{"compound": "AlN(10-10), with one OH on each top Al and one H on each top N", "system": "band of the O-H stretch of weakly hydrogen-bonded OH bonded to Al (4 modes per cell) at the reacting site before the step O-H* + HfCl4 → O-HfCl3* + HCl, 0.9 nm² cell", "method": "r2SCAN+rVV10", "remark": "rough for a hydrogen-bonded group", "0→1 transition wavenumber (Morse oscillator estimate) [cm^-1]": 3559}
{"compound": "α-cristobalite SiO2(101) with 4.9 single silanols per nm²", "system": "band of the O-H stretch of hydrogen-bonded OH bonded to Hf and Si (one mode per cell) at the reacting site before the step O-HfBr3* + H → O-HfBr2* + HBr (earlier: HfBr4 binds at O-H and loses Br as HBr), 1.6 nm² cell", "method": "r2SCAN+rVV10", "remark": "such values missed their lab check in r2SCAN+rVV10; rough for a hydrogen-bonded group", "0→1 transition wavenumber (Morse oscillator estimate) [cm^-1]": 3296}
{"compound": "hydroxyl-terminated monoclinic HfO2(-111) with 2.3 terminal and 2.3 bridged OH per nm²", "system": "band of the O-H stretch of hydrogen-bonded OH bonded to two Hf (the lower in wavenumber of 2 such; one mode per cell) at the reacting site after the step O-H* + Si2Cl6 → O-Si(SiCl3)Cl2* + HCl (SiCl3 = trichlorosilyl), 1.3 nm² surface cell", "method": "r2SCAN+rVV10", "remark": "such values missed their lab check in r2SCAN+rVV10; the product may have lower forms; rough for a hydrogen-bonded group", "0→1 transition wavenumber (Morse oscillator estimate) [cm^-1]": 2975}
{"compound": "a-InGaZnO4 with 6.9 surface OH sites per nm²", "system": "band of the O-H stretch of hydrogen-bonded OH bonded to two Zn (one mode per cell) at the reacting site after the step O-H* + Si(OEt)4 → O-Si(OEt)3* + EtOH, 1.2 nm² surface cell", "method": "r2SCAN+rVV10", "remark": "such values missed their lab check in r2SCAN+rVV10; one small patch, and a learned potential made the glass; the product may have lower forms; rough for a hydrogen-bonded group", "0→1 transition wavenumber (Morse oscillator estimate) [cm^-1]": 3347}